Calculated properties

ordered Mg$_{0.75}$Hg$_{0.25}$S$_{0.5}$Se$_{0.5}$ (Pmm2), neutral S on the Se site (next to 2 Hg and 2 Mg), 32-atom cell, from the pure elements
functional: SevenNet-l3i5+D3(BJ) (machine-learned potential)
formation energy: -0.36 eV

TlPb(11$\bar{2}$0) (R$\bar{3}$m), 5.1 Å film
functional: AM05
density of states N(E) averaged over approximately E$_{F}$ ± 0.2 eV: 0.536 states/eV per atom

ordered Hf$_{0.5}$Zr$_{0.5}$O$_{2}$ (Pc), neutral Hf monovacancy, 24-atom cell
functional: PBEsol
remark: doubtful: the moment doesn't fit the electron count, so bands are partly filled on this k-mesh
total spin moment m$_{s}$ of the cell: 2.777 Bohr magnetons
highest spin magnetic moment among all atomic sites: 0.458 Bohr magnetons

PbSnSTe (Pmmn), (100) surface, 8.7 Å film
functional: PET-MAD-S 1.6 (machine-learned potential)
specific surface energy: 0.22 J/m2

VWGe$_{2}$Si$_{2}$ (Cmmm)
functional: PBE
Θ$_{D}$ (elastic): 552.0 K

Mn$_{2}$Al$_{5}$ (P4/mbm)
functional: LDA
computed band gap: 0.00 eV

Ga2SeS (P3m1), As substituting for Se (site 2 of 2), 1 in 8
functional: PBE+D3(BJ)
substitution energy E$_{sub}$: 1.65 eV

clinocervantite (SbO$_{2}$), (110) surface plane, 7.9 Å film
functional: r²SCAN
specific surface energy: 1.29 J/m2